Relaxed structures from a DFT study of the reaction AlCl3* → AlCl2* + Cl* on Al-terminated γ-TiAl(110) precovered with 3.7 CH3CH(CH3)O per nm²

They can include metastable forms and reference structures, such as a clean host or a free molecule. Learned potentials proposed many of the starting structures, and made any amorphous part.

A slab (Al48C15H35O5Ti36), relaxed in rev-vdW-DF2 with the first 48 atoms held:
139
Lattice="12.1905 0 0 -4.0635 11.2331 0 0 0 27.5" pbc="T T F"
Al 0 1.404 6
Al 4.064 1.404 6
Al 8.127 1.404 6
Al 0 4.212 6
Al 4.064 4.212 6
Al 8.127 4.212 6
Al 0 7.021 6
Al 4.064 7.021 6
Al 8.127 7.021 6
Al 0 9.829 6
Al 4.064 9.829 6
Al 8.127 9.829 6
Ti 2.032 0 7.404
Ti 6.095 0 7.404
Ti 10.159 0 7.404
Ti 2.032 2.808 7.404
Ti 6.095 2.808 7.404
Ti 10.159 2.808 7.404
Ti -2.032 5.617 7.404
Ti 2.032 5.617 7.404
Ti 6.095 5.617 7.404
Ti -2.032 8.425 7.404
Ti 2.032 8.425 7.404
Ti 6.095 8.425 7.404
Al 0 1.404 8.808
Al 4.064 1.404 8.808
Al 8.127 1.404 8.808
Al 0 4.212 8.808
Al 4.064 4.212 8.808
Al 8.127 4.212 8.808
Al 0 7.021 8.808
Al 4.064 7.021 8.808
Al 8.127 7.021 8.808
Al 0 9.829 8.808
Al 4.064 9.829 8.808
Al 8.127 9.829 8.808
Ti 2.032 0 10.212
Ti 6.095 0 10.212
Ti 10.159 0 10.212
Ti 2.032 2.808 10.212
Ti 6.095 2.808 10.212
Ti 10.159 2.808 10.212
Ti -2.032 5.617 10.212
Ti 2.032 5.617 10.212
Ti 6.095 5.617 10.212
Ti -2.032 8.425 10.212
Ti 2.032 8.425 10.212
Ti 6.095 8.425 10.212
Al -0.001 1.393 11.617
Al 4.04 1.364 11.59
Al 8.142 1.44 11.641
Al 0.014 4.22 11.646
Al 4.03 4.222 11.58
Al 0.016 7.004 11.614
Al 4.065 7.038 11.594
Al 0.004 9.81 11.616
Al 8.119 9.812 11.632
Al 4.084 9.876 11.615
Al 8.135 4.219 11.7
Al 8.12 6.981 11.661
Ti 2.022 2.765 12.935
Ti 5.967 2.794 12.878
Ti 2.108 8.466 12.922
Ti 6.058 0.019 13.035
Ti 5.971 5.623 13.025
Ti 2.067 5.659 13.027
Ti -2.006 8.32 12.963
Ti 6.053 8.445 12.974
Ti -1.994 11.169 13.012
Ti 10.179 0.079 13.069
Ti 10.254 2.866 13.17
Ti -1.955 5.544 13.225
Al 0.155 1.344 14.322
Al 4.07 9.87 14.335
Al 4.053 1.395 14.424
Al 8.069 1.407 14.389
Al 0.392 4.21 14.439
Al 4.067 4.217 14.419
Al 8.105 6.951 14.424
Al 0.18 7.082 14.425
Al 4.048 7.075 14.356
Al -0.05 9.828 14.418
Al 8.19 9.833 14.392
Al 7.717 4.213 14.461
O -1.411 4.199 14.94
O 3.811 2.84 15.744
O 7.811 2.758 15.733
O 7.934 8.432 15.652
O 0.285 8.497 15.762
H 2.2 9.063 16.314
H 1.881 3.169 16.398
C 10.412 4.227 16.364
H 9.321 4.367 16.373
H 10.341 2.058 16.494
H 5.946 2.422 16.572
H -1.392 6.357 16.591
H 6.234 7.961 16.732
H 6.454 10.439 16.709
C 1.267 8.735 16.818
H 2.49 0.809 16.915
C 6.981 2.568 16.926
C 2.87 2.945 16.851
H 1.825 6.649 16.906
C 7.225 8.42 16.927
H 7.376 0.433 17.018
C 10.761 2.913 17.041
H -0.336 2.781 17.11
H -0.048 5.293 17.12
C -1.143 5.401 17.08
H 0.653 10.784 17.127
H 6.684 4.697 17.243
H 3.411 5.024 17.169
C 7.032 9.84 17.431
H 8.171 6.551 17.487
C 2.78 1.626 17.595
C 1.552 7.465 17.592
H 8.007 10.329 17.596
C 7.439 1.321 17.667
C 0.754 9.854 17.705
C 7.041 3.813 17.795
C 3.276 4.099 17.751
C 8.017 7.559 17.898
H 8.475 1.424 18.021
H 3.745 1.376 18.063
H 10.361 2.917 18.068
H -1.516 5.435 18.117
H 9.005 8.01 18.086
H -0.231 9.592 18.124
H 8.065 4.003 18.152
H 0.683 7.159 18.193
H 4.22 3.877 18.27
H 2.402 7.633 18.273
H 2.021 1.696 18.39
H 6.484 9.827 18.387
H 6.788 1.148 18.539
H 2.497 4.282 18.508
H 1.455 10.04 18.533
H 6.399 3.683 18.68
H 7.482 7.463 18.855
